Calculated properties

O on N's site with added H near the interface of Al2O3 on GaN(0001), 0.9 Å deep in GaN, interface 1, Ga-face (0001) GaN/Al2O3 | DFT (r2SCAN) (remark: one site in one model; this method missed its lab check) | d(O-H), q = +2 0.973 Å | harmonic O-H stretch wavenumber, charge state +2 3633 cm-1 | O-H stretching-mode wavenumber including anharmonicity, charge state +2 3452 cm-1 | harmonic ν(O-D) at q = +2 2645 cm-1 | anharmonic O-D LVM wavenumber, q = +2 2548 cm-1
an In dangling bond (backed by two As and two O) with added OH near the interface of Al2O3 on In-terminated InAs(001), 1.0 Å into the InAs from interface 1, the upper cation-terminated (001) face of InAs against Al2O3 | DFT (r2SCAN) (remark: one site in one model; the passivant also bonds to other atoms; this method missed its lab check) | d(O-H), q = 0 0.965 Å | harmonic O-H stretch wavenumber, charge state 0 3729 cm-1 | O-H stretching-mode wavenumber including anharmonicity, charge state 0 3539 cm-1 | harmonic ν(O-D) at q = 0 2715 cm-1 | anharmonic O-D LVM wavenumber, q = 0 2613 cm-1